Computed values

According to TASK, a-HfO2/a-In3GaZn2O8 interface with a nearby oxygen vacancy (interface 1, depth 1.7 Å into a-In3GaZn2O8, CN(Ga) = 1, CN(In) = 2, CN(Zn) = 1) (remark: one site in one model; a metastable level in HSE06; the glass itself may hold the carrier; the same calculation in HSE06 missed its lab check) has a (+1/0) charge transition level above the VBM of amorphous In3GaZn2O8 of 0.60 eV.

At the HSE level, oxygen vacancy with 2 incorporated hydrogen atoms near the interface of amorphous Al2O3 on amorphous In3GaZn2O8 (a-Al2O3 side of interface 1, d = 5.2 Å) (remark: one site in one model; the passivant doesn't stay bonded at the defect; this method missed its lab check) shows a (+4/+2) charge transition level above the VBM of amorphous In3GaZn2O8 of 1.70 eV.